DD-r2SCAN gives an interstitial Ta atom (Ta_i) in m-hafnium(IV) oxide (lowest-energy configuration for each charge state) (remark: not checked against measurements) a trap level E_t − E_v (-/0) of 5.61 eV, a pressure coefficient of the (0/-1) transition level relative to the valence band maximum of 15 meV/GPa and a pressure coefficient of the energy separation from the (0/-1) level up to the CBM of -7 meV/GPa. r2SCAN with HSE06 band edges gives an Er dopant on a Nb site (ErNb) in ferroelectric lithium metaniobate (remark: the host's gap is unsure; the carriers probably lie mostly on the host's atoms; 4f levels left out) a trap level E_t − E_v (2-/0) of 1.40 eV and a trap depth E_c − E_t (2-/0) of 3.63 eV. r2SCAN predicts that the As–As complex (AsGe–AsGe) in α-germanium (lowest-energy configuration for each charge state) (remark: the pair may not be bound) has a trap level E_t − E_v (0/+) of 0.32 eV, a pressure coefficient of the (+1/0) transition level relative to the valence band maximum of -15 meV/GPa and a pressure coefficient of the energy separation from the (+1/0) level up to the CBM of 61 meV/GPa. r2SCAN gives the Hf–Y complex (HfAl–YAl) in wurtzite aluminium nitride (lowest-energy configuration for each charge state) (remark: its two charges lie on unlike sites or axes; not checked against measurements) a trap level E_t − E_v (0/+) of 3.94 eV, a pressure coefficient of the (+1/0) transition level relative to the valence band maximum of 12 meV/GPa and a pressure coefficient of the energy separation from the (+1/0) level up to the CBM of 30 meV/GPa.